Task: estimate the r2SCAN + transition-state theory with r2SCAN vibrations result for rhombohedral calcium disilicide (space group R-3m, #166) (off-stoichiometric, +0.2 at.% Ca) (remark: this method missed its lab check on diffusion in compounds; a lower path may exist).
Answer: pre-exponential factor of the net-transport (non-tracer) diffusion coefficient of whole formula units in the basal plane 0.0002 cm²/s and diffusional activation volume, net transport of stoichiometric formula units rather than tracer, in-plane (basal) -0.08 atomic volumes